Na2TaNbO6 [P4/m] by DFT-PBE (remark: doubtful: the cell and its end members may not have kept one structure) => energy of mixing from NaNbO3 and NaTaO3 in the P4/mbm structure 0.383 meV/atom